Simulation summary

We ran HSE06 hybrid DFT on Zn on Si's site in diamond cubic Si [Fd-3m] (charge 0, spin 1, about C3v symmetry, nucleus: Si with 4 Si at 2.36 to 2.37 Å, 5.94 Å from the atom with the most spin, mean of 6 alike) (remark: the ground state is unsure; sensitive to the k-mesh) and found that its Voronoi spin population of the atom is 0.033 electrons, its s-orbital spin population in the atom's PAW sphere is 0.002 electrons, its atomic p spin population ρ$_p$ (PAW sphere) is 0.015 electrons and its integrated d spin density inside the atomic PAW sphere is 0.001 electrons.
We ran DD-PBE0 on HSE06 geometries on a $\mathrm{Hf_{In}}$-$\mathrm{V_{Zn}}$ pair in Ga1 In1 O4 Zn1 [P2/m, monoclinic] (Ga and Zn ordered in rows, charge 0, spin 1/2, on the In site with 6 O at a mean 2.19 Å, about C1 symmetry, nucleus: Hf with 7 O at 2.00 to 2.44 Å, part of the defect, 4.31 Å from the atom with the most spin) (remark: this charge is never the stable one) and found that its Voronoi spin population of the atom is 0.000 electrons.
We ran r²SCAN on HSE06 geometries on interstitial H next to interstitial O in HfO2 [Pca21] (charge 0, spin 1/2, about C1 symmetry, nucleus: Hf with 7 O at 2.02 to 2.24 Å, 2.08 Å from the atom with the most spin) (remark: this charge is never the stable one; the electron may be partly the host's own) and found that its Voronoi spin population of the atom is -0.013 electrons.
When N on C's site next to interstitial F in 4H-SiC [P63mc] (4H polytype, charge +1, spin 1/2, on the quasi-cubic site of C, about Cs symmetry, nucleus: Si with 1 N at 1.79 Å and 3 C at 1.86 to 1.88 Å, 1.79 Å from the atom with the most spin, mean of 2 alike) is calculated with r²SCAN on HSE06 geometries (remark: this charge is never the stable one), the Voronoi spin population of the atom is -0.002 electrons.
We ran HSE06 hybrid DFT on the $\mathrm{N_{i}}$ defect in α-quartz SiO$_2$ (charge 0, spin 1/2, about C1 symmetry, nucleus: Si with 4 O at 1.61 to 1.62 Å, 2.74 Å from the atom with the most spin) and found that its Voronoi spin population of the atom is 0.001 electrons.
We ran DD-PBE0 on HSE06 geometries on the $\mathrm{Fe_{Sn}}$ defect in cassiterite (SnO$_2$) (charge 0, spin 2, about D2h symmetry, nucleus: Fe with 6 O at 1.91 to 2.06 Å, part of the defect and with the most spin) and found that its Voronoi spin population of the atom is 3.744 electrons.
We ran PBEsol on HSE06 geometries on the $\mathrm{Pt_{i}}$ defect in β-Si$_3$N$_4$ (charge -1, spin 1/2, about C3h symmetry, nucleus: Si with 4 N at 1.73 to 1.74 Å, 6.06 Å from the atom with the most spin, mean of 6 alike) (remark: this charge is never the stable one) and found that its Voronoi spin population of the atom is 0.001 electrons.
We ran DD-PBE0 on HSE06 geometries on a $\mathrm{F_{O}}$-$\mathrm{H_{i}}$ pair in Hf1 O4 Zr1 [Pc, monoclinic] (polar orthorhombic phase, Hf and Zr in alternate (001) planes, charge +1, spin 1/2, on the O site with 1 Hf and 2 Zr at a mean 2.11 Å, about C1 symmetry, nucleus: Zr with 7 O at 2.07 to 2.21 Å, 3.34 Å from the atom with the most spin) (remark: this charge is never the stable one) and found that its Voronoi spin population of the atom is 0.084 electrons.
When the $\mathrm{Cr_{Ga}}$ defect in wurtzite GaN [P6$_3$mc, hexagonal] (charge +1, spin 1, about C3v symmetry, nucleus: Ga with 4 N at 1.94 to 1.95 Å, 5.52 Å from the atom with the most spin, mean of 3 alike) is calculated with HSE06 hybrid DFT, the Voronoi spin population of the atom is 0.000 electrons.
We ran PBEsol on HSE06 geometries on a $\mathrm{C_{Al}}$-$\mathrm{O_{i}}$ pair in sapphire (Al$_2$O$_3$) (charge 0, spin 1/2, about C1 symmetry, nucleus: Al with 6 O at 1.80 to 2.02 Å, 1.86 Å from the atom with the most spin) (remark: this charge is never the stable one) and found that its Voronoi spin population of the atom is -0.002 electrons.
When the $\mathrm{V_{As}}$ defect in zincblende GaAs (charge +2, spin 1/2, about C3v symmetry, nucleus: As with 4 Ga at 2.45 to 2.46 Å, 6.02 Å from the atom with the most spin, mean of 3 alike) is calculated with DD-PBE0 on HSE06 geometries (remark: this charge is never the stable one), the Voronoi spin population of the atom is 0.008 electrons.
When the $\mathrm{N_{Si}}$ defect in zincblende SiGe [F-43m, cubic] (an ordered alloy, charge 0, spin 1/2, about Td symmetry, nucleus: Ge with 1 N at 2.13 Å and 3 Si at 2.44 Å, with the most spin, mean of 4 alike) is calculated with PBEsol on HSE06 geometries, the Voronoi spin population of the atom is 0.082 electrons.